Calculated properties

According to scalar-relativistic CCSD(T), the isolated neutral Xe–Ir diatomic system (lowest electronic state found, head-on collision, by centre-of-mass energy) (remark: not checked against measurements; lacks spin-orbit coupling, which matters here) has an apsis of the collision at 1 eV of 2.208 Å, an apsis of the collision at 3 eV of 2.031 Å, an apsis of the collision at 10 eV of 1.804 Å, an apsis of the collision at 30 eV of 1.558 Å and an apsis of the collision at 100 eV of 1.280 Å.
According to scalar-relativistic Hartree-Fock, an isolated pair of neutral F and Sb atoms (lowest electronic state found, head-on collision, by centre-of-mass energy) (remark: not checked against measurements) has an apsis of the collision at 1000 eV of 0.4866 Å and an apsis of the collision at 3000 eV of 0.3175 Å.
According to scalar-relativistic PBE0, the isolated neutral As–Pb diatomic system (lowest electronic state found, head-on collision, by centre-of-mass energy) (remark: not checked against measurements; lacks spin-orbit coupling, which matters here) has an apsis of the collision at 1 eV of 1.934 Å, an apsis of the collision at 3 eV of 1.847 Å, an apsis of the collision at 10 eV of 1.672 Å, an apsis of the collision at 30 eV of 1.451 Å and an apsis of the collision at 100 eV of 1.181 Å.
According to scalar-relativistic r2SCAN, the isolated neutral Mg–Sb diatomic system (lowest electronic state found, head-on collision, by centre-of-mass energy) (remark: not checked against measurements; the basis may hold a barely bound electron too tightly) has an apsis of the collision at 3000 eV of 0.3548 Å.
At the scalar-relativistic r2SCAN level, the isolated neutral Sb–Ir diatomic system (lowest electronic state found, head-on collision, by centre-of-mass energy) (remark: not checked against measurements) shows an apsis of the collision at 1000 eV of 0.757 Å and an apsis of the collision at 3000 eV of 0.558 Å.
According to scalar-relativistic MP2, the isolated neutral Zr–Xe diatomic system (lowest electronic state found, head-on collision, by centre-of-mass energy) (remark: not checked against measurements) has an apsis of the collision at 1000 eV of 0.709 Å and an apsis of the collision at 3000 eV of 0.505 Å.
At the scalar-relativistic CCSD(T) level, an isolated pair of neutral As and Pt atoms (lowest electronic state found, head-on collision, by centre-of-mass energy) (remark: not checked against measurements) shows an apsis of the collision at 300 eV of 0.920 Å, an apsis of the collision at 1000 eV of 0.680 Å and an apsis of the collision at 3000 eV of 0.503 Å.
According to scalar-relativistic r2SCAN, the isolated neutral Fe–Pd diatomic system (lowest electronic state found, head-on collision, by centre-of-mass energy) (remark: not checked against measurements) has an apsis of the collision at 1000 eV of 0.603 Å and an apsis of the collision at 3000 eV of 0.4268 Å.
According to scalar-relativistic MP2, the isolated neutral N–Ta diatomic system (lowest electronic state found, head-on collision, by centre-of-mass energy) (remark: not checked against measurements) has an apsis of the collision at 1000 eV of 0.4567 Å and an apsis of the collision at 3000 eV of 0.3079 Å.
According to scalar-relativistic MP2, the isolated neutral Kr–Cs diatomic system (lowest electronic state found, head-on collision, by centre-of-mass energy) (remark: not checked against measurements) has an apsis of the collision at 1 eV of 2.789 Å, an apsis of the collision at 3 eV of 2.446 Å, an apsis of the collision at 10 eV of 2.052 Å, an apsis of the collision at 30 eV of 1.679 Å, an apsis of the collision at 100 eV of 1.286 Å and an apsis of the collision at 300 eV of 0.968 Å.
At the scalar-relativistic r2SCAN level, the isolated neutral Co–Tc diatomic system (lowest electronic state found, head-on collision, by centre-of-mass energy) (remark: not checked against measurements) shows an apsis of the collision at 300 eV of 0.799 Å, an apsis of the collision at 1000 eV of 0.600 Å and an apsis of the collision at 3000 eV of 0.4226 Å.
At the scalar-relativistic CCSD(T) level, an isolated pair of neutral Ga and As atoms (lowest electronic state found, head-on collision, by centre-of-mass energy) (remark: not checked against measurements) shows an apsis of the collision at 1 eV of 1.786 Å, an apsis of the collision at 3 eV of 1.677 Å, an apsis of the collision at 10 eV of 1.486 Å, an apsis of the collision at 30 eV of 1.262 Å, an apsis of the collision at 100 eV of 1.005 Å and an apsis of the collision at 300 eV of 0.799 Å.
At the scalar-relativistic r2SCAN level, the isolated neutral Tl–Pb diatomic system (lowest electronic state found, head-on collision, by centre-of-mass energy) (remark: not checked against measurements) shows an apsis of the collision at 300 eV of 1.081 Å, an apsis of the collision at 1000 eV of 0.819 Å and an apsis of the collision at 3000 eV of 0.611 Å.
At the scalar-relativistic ωB97M-V level, the isolated neutral Rb–Ir diatomic system (lowest electronic state found, head-on collision, by centre-of-mass energy) (remark: not checked against measurements) shows an apsis of the collision at 300 eV of 0.944 Å, an apsis of the collision at 1000 eV of 0.702 Å and an apsis of the collision at 3000 eV of 0.516 Å.
At the scalar-relativistic r2SCAN level, the isolated neutral V–Nb diatomic system (lowest electronic state found, head-on collision, by centre-of-mass energy) (remark: not checked against measurements) shows an apsis of the collision at 300 eV of 0.799 Å, an apsis of the collision at 1000 eV of 0.581 Å and an apsis of the collision at 3000 eV of 0.4004 Å.
At the scalar-relativistic r2SCAN level, an isolated pair of neutral Na and Nb atoms (lowest electronic state found, head-on collision, by centre-of-mass energy) (remark: not checked against measurements) shows an apsis of the collision at 1000 eV of 0.4866 Å and an apsis of the collision at 3000 eV of 0.3177 Å.